1. an O vacancy near the interface of amorphous SiO2 on β-Ga2O3(-201), 2.9 Å into the β-Ga2O3 from interface 1, total charge 0, reaction: the O vacancy + H2 → 2 H on its cations: r2SCAN+rVV10 + transition-state theory with a kT/h prefactor (remark: one path at one site in one model; not checked against measurements) log10(kf/s⁻¹) with zero-point energy correction at 125 °C 8.6, log10(kf/s⁻¹) with zero-point energy correction at 400 °C 10.6, log10 of the ZPE-corrected reverse rate constant in s⁻¹ at 125 °C -4.3, log10 of the ZPE-corrected reverse rate constant in s⁻¹ at 400 °C 3.0
2. dangling bond on a Ge atom back-bonded to two Ge and one Si, near the interface between SiO2 and unstrained Si0.25Ge0.75(001), 0.5 Å into the Si0.25Ge0.75 from interface 2, total charge 0, reaction: Ge• + NH3 → Ge-NH2 + H: HSE06 + transition-state theory with a kT/h prefactor (remark: one path at one site in one model; the bonds that change differ from those named; the released atom ends up bonded, not free; an end point may not be fully relaxed; the reactants have a lower arrangement; not checked against measurements) log10(kf/s⁻¹) with zero-point energy correction at 125 °C 1.8, log10(kf/s⁻¹) with zero-point energy correction at 400 °C 6.5
3. a Si dangling bond (backed by two O and one Ge) near the interface of SiO2 on Ge(001), 1.1 Å into the amorphous SiO2 from interface 2, total charge 0, reaction: Si• + H2 → Si-H + H: r2SCAN+rVV10 + transition-state theory with a kT/h prefactor (remark: one path at one site in one model; the bonds that change differ from those named; the released atom ends up bonded, not free; an end point may not be fully relaxed; the path dips below its start; the same calculation in HSE06 missed its lab check) log10(kf/s⁻¹) with zero-point energy correction at 125 °C -6.9, log10(kf/s⁻¹) with zero-point energy correction at 400 °C 1.5
4. an N vacancy near the interface of Al2SiO5 on GaN(0001), 4.1 Å into the GaN from interface 1, the Ga face, (0001), of GaN against Al2SiO5, total charge +2, reaction: H in the N vacancy → the vacancy + H on a nearby anion: HSE06 + transition-state theory with a kT/h prefactor (remark: one path at one site in one model; not checked against measurements) log10(kf/s⁻¹) with zero-point energy correction at 125 °C -15.6, log10(kf/s⁻¹) with zero-point energy correction at 400 °C -3.7, log10 of the ZPE-corrected reverse rate constant in s⁻¹ at 125 °C -3.8, log10 of the ZPE-corrected reverse rate constant in s⁻¹ at 400 °C 3.2